Calculations on MgSnAsP (No. 24) with Boltzmann equation in r2SCAN yield a wave-like tunneling fraction of the lattice thermal conductivity at room temperature from the Boltzmann transport equation with r2SCAN of 0.58 %, a highest-to-lowest directional ratio of lattice thermal conductivity κl at room temperature obtained by solving the BTE with r2SCAN force constants of 1.08, a lowest principal lattice thermal conductivity at room temperature from the phonon Boltzmann equation with r2SCAN force constants of 12.81 W/m-K, a mean phonon Γ/ω (r2SCAN, 300 K) of 0.8 % and an average κL at room temperature (BTE, r2SCAN) of 13.36 W/m-K. Calculations on MgInBr3 (No. 62) with AMSET (on r2SCAN's bands) yield a photodiode electron mobility μn of 9.1 cm²/(V s) and a hole mobility in the photodiode of 2.8 cm²/(V s). With HSE, we obtain for AgMgGaSe3 (No. 21) a calculated Eg^dir of 1.65 eV. Calculations on LiSb4Se7 (No. 164) with r2SCAN+rVV10 yield a compression modulus of 37 GPa. Calculations on Ba3Ge2N2 (No. 11) with r2SCAN, for the best-conducting or the mean polarisation (remark: above a zero of ε1 at 1.07 eV that is too damped to count) yield an energy of the first plasmon for the polarisation of highest conductivity or averaged over polarisations of 10.51 eV. Calculations on SiTe (No. 36) with strained cells' stresses (r2SCAN+rVV10) yield a longitudinal elastic constant cl (input to AMSET) of 53 GPa. Calculations on Al6C3N2 (No. 166) with r²SCAN yield a high-frequency dielectric constant ε∞ (r2SCAN) of 6.08. With isotropic Eliashberg theory in r2SCAN, we obtain for Y3InN (No. 221) an isotropic Eliashberg Tc (r2SCAN, SOC-corrected where applicable) of 0.0 K. Calculations on Sc2GeAs (No. 63) with r²SCAN yield a G of 58 GPa and a Young's modulus (Y) of 144 GPa. With r²SCAN, we obtain for ordered ZnTe0.5S0.5 (No. 122) (temperature: 300) a c-axis phonon thermal conductivity κph at room temperature (Boltzmann transport equation, r²SCAN meta-GGA) of 14.60 W/m-K. Calculations on CaO3 (Aea2) with r²SCAN yield a r2SCAN-BTE κl ∥ a at room temperature of 3.04 W/m-K, a component of the lattice thermal conductivity tensor along b at room temperature (DFT-r2SCAN, BTE) of 3.15 W/m-K, a c-axis phonon thermal conductivity κph at room temperature (Boltzmann transport equation, r²SCAN meta-GGA) of 2.80 W/m-K, a phonon mean free path at 50% cumulative lattice thermal conductivity at room temperature (BTE, r2SCAN) of 6.6 nm, a lattice contribution to the thermal conductivity at room temperature (directional average, single isotope per element, r2SCAN + BTE) of 3.01 W/m-K and a relative weight of four-phonon processes in the scattering of heat-conducting phonons at room temperature (r2SCAN Boltzmann transport) of 38.2 %. With r²SCAN, we obtain for chalcopyrite CuAlTe2 an enthalpy of formation of -0.42 eV atom⁻¹.